Q: What does hybrid DFT (HSE06) give for the (110) surface of tetragonal B₂PAs in I4̄2d, #122 (slab thickness = 9.8 Å)?
A: The ionization potential (IP) is 5.89 eV.

Q: What does DFT (r2SCAN) give for the (100) surface of orthorhombic Bi₂Ca₃NaH in Immm, #71 (slab thickness = 9.2 Å)?
A: The ionization potential (IP) is 2.75 eV.

Q: What does vdW-DF-cx give for the (001) surface of ullmannite-type IrSbSe (slab thickness = 6.2 Å)?
A: The ionization potential (IP) is 4.86 eV.

Task: estimate the hybrid DFT (HSE06) result for the (010) surface of monoclinic Nb₂Mg₂O₇ in C2/m, #12 (slab thickness = 13.1 Å).
Answer: ionization potential (IP) 8.12 eV

Task: estimate the DFT (PBEsol) result for the (100) surface of orthorhombic HgCd₄S₃Se₂ in Imm2, #44 (slab thickness = 8.4 Å).
Answer: ionization potential (IP) 5.77 eV

Q: What does HSE06+D3 give for a sheet of In2Te5 in C2/m (3 layers)?
A: The ionization potential (IP) is 5.29 eV.

Task: estimate the DFT (r2SCAN) result for the (010) surface of Sr2FeTaO6 in P21/c (8.4 Å film) (remark: not the ground state).
Answer: ionization potential (IP) 5.27 eV

Task: estimate the HSE12 result for the (001) surface of alpha-cristobalite BeF₂ in P4₁2₁2, #92 (slab thickness = 8.3 Å).
Answer: ionization potential (IP) 11.51 eV

Q: What does DFT (PBEsol) give for the (010) surface of monoclinic SnPb₃SSe₃ in Cm, #8 (slab thickness = 4.2 Å)?
A: The ionization potential (IP) is 4.73 eV.

Q: What does DFT (PBEsol) give for a thin (100)-oriented layer of MnGe₄Se₅ (t ≈ 9 Å, outermost Ge atoms replaced with Sn)?
A: The ionization potential (IP) is 3.83 eV.

Task: estimate the DFT (PBEsol) result for the (100) surface of Cd4SSe2Te in I-42m (12.2 Å film) (remark: doubtful: the cell's symmetry or starting geometry may have kept it from a lower structure).
Answer: ionization potential (IP) 4.90 eV

Task: estimate the mBEEF result for the (010) surface of monoclinic K₂HSBr in P2₁/m, #11 (slab thickness = 9.6 Å).
Answer: ionization potential (IP) 5.29 eV

Task: estimate the r2SCAN+D3(BJ)-ATM result for the (100) surface of monoclinic InAgRbCl₆ in C2, #5 (slab thickness = 13.8 Å).
Answer: ionization potential (IP) 6.54 eV

Task: estimate the hybrid DFT (HSE06) result for the (010) surface of monoclinic GaIn₂ScN₄ in Cm, #8 (slab thickness = 6.4 Å).
Answer: ionization potential (IP) 4.88 eV

Task: estimate the HISS+SOC result for the (110) surface of orthorhombic LaPSe in Pnma, #62 (slab thickness = 10.3 Å).
Answer: ionization potential (IP) 4.33 eV

Q: What does DFT (r2SCAN) give for the (001) surface of cubic Sr₂NF in Fd3̄m, #227 (slab thickness = 10.6 Å)?
A: The ionization potential (IP) is 2.50 eV.